| Formula | Symmetry | System | Theory | Remark | ΔH_f [eV/atom] |
|---|---|---|---|---|---|
| Td-WSe₂ | - | two-dimensional crystal, 1-layer | PET-OMat-S+D3(BJ) (machine-learned potential) | - | -0.34 |
| ScAgGe | No. 189 | - | rev-vdW-DF2 | doubtful: it includes the strain energy of another functional's geometry | -0.55 |
| K₂Y₂SO₃ | No. 6 | - | GGA-PBEsol | - | -2.56 |
| BaPbSn2O6 | Pmm2 | - | GGA-PBEsol | - | -1.77 |
| Mo₅As₄ | No. 87 | - | PET-OMAD-S (machine-learned potential) | - | -0.29 |
| TiWGe | No. 189 | - | GGA-PBEsol | - | -0.31 |
| SnSi₂O₆ | No. 21 | - | MACE-MPA-0 (machine-learned potential) | - | -2.45 |
| BeZnO₂ | No. 122 | - | MACE-MPA-0 (machine-learned potential) | - | -2.19 |
| Ni₄AgCuSn₂ | No. 123 | - | GGA-PBE | - | -0.09 |
| TiCrN2 | P4/mmm | - | GGA-PBEsol | - | -1.26 |
| ZrNb₃C₄ | No. 166 | - | r²SCAN | - | -0.80 |
| Ti₃CN₂ | No. 164 | - | GGA-PBEsol | - | -1.63 |
| In₂NAs | No. 156 | - | MACE-MPA-0 (machine-learned potential) | - | 0.08 |
| ordered W₀.₂₅Mo₀.₇₅Se₂ | No. 25 | - | PET-OMAD-S (machine-learned potential) | doubtful: it includes the strain energy of another functional's geometry | -0.68 |
| ordered Ge₁.₅Si₁.₅N₄ | No. 166 | - | GGA-PBE | - | -0.33 |
| W₂MoSi₆ | No. 12 | - | DFT-LDA | doubtful: it includes the strain energy of another functional's geometry | -0.48 |